First-principles data

Formula; Space group; Functional; Calculated band gap [eV]; observed
Y₂RuSnC; No. 123; HSE; 0.00; -
Tl3La2US6; C2/m; r2SCAN+rVV10; 0.74; -
NaUO₂(AsO₄); No. 2; r²SCAN; 2.47; -
ZnMnInS₄; No. 74; r²SCAN; 0.00; -
K₃AgMn₂Cl₉; No. 164; r2SCAN+U+rVV10; 0.00; -
Sr₂PtInO₆; No. 14; HSE; 0.56; -
Cu₁₅Zn₄Ge; No. 123; r²SCAN; 0.00; -
La₄PtTeSe₂; No. 10; r2SCAN+rVV10; 0.00; -
C₇H₁₇Cl₃NOTa; No. 2; HSE; 4.24; -
Zr₅PdIn₄; No. 123; r²SCAN; 0.00; -
AcSI; No. 166; HSE; 3.96; -
Sn3Sb2Se6; P-3; HSE; 0.00; -
CaIn2S4; Cccm; HSE; 3.11; CaIn2S4 (Fd-3m): band gap 1.98 eV
LiGd₃SiS₇; No. 173; r²SCAN; 2.33; -
ScNpMoO₆; No. 102; r²SCAN; 0.64; -
Bi₄F₁₅; No. 167; HSE; 0.00; -
BaPtBi₂; No. 63; r2SCAN+rVV10; 0.00; -
Li2RaZn2Ge2; R-3m; r²SCAN; 0.00; -
K₃Al₂Bi₃; No. 63; HSE; 0.80; -
LaIr₂PdAl₄; No. 166; r²SCAN; 0.00; -
Rb₃Sr₂PtO₆; No. 12; HSE; 1.27; -
AgScSe2; P-421m; r²SCAN; 0.80; -
PaSn₂Br₈; No. 12; HSE; 2.95; -
Tl₂U₂TiS₆; No. 12; HSE; 0.66; -